- antiparallel bilayer of HfS2 on H-MoTe2 midway between AbA BaC and AbA CbA stacking, sites lettered from the bottom, anions in capitals, strained to a common lattice: LDA (remark: not checked against measurements; rough, as the gap is nearly or fully closed) total energy referenced to the AbA BaC-stacked structure 6.74 meV per unit cell, interlayer distance between facing atomic planes 3.168 Å, potential step (top vacuum minus bottom vacuum) -369.4 mV
- MFM capacitor of tetragonal (P4mm) BaTiO₃ (001) with its Rh-terminated RhAl(001) top and bottom electrodes shorted, 16 cation planes thick, ending in TiO2 below and BaO above, CsCl-type RhAl strained to fit the film, abrupt single-domain model, polarized toward the top interface, at the interface that the polarization points toward: r2SCAN+rVV10 (remark: not checked against measurements; the electrode is strained by up to 5.7%) areal density of Ba(film)–Rh(electrode) contacts 31.8 per nm², smallest interatomic separation between film-side Ba and electrode-side Rh 3.05 Å, mean interfacial bond length between film Ba and electrode Rh 3.89 Å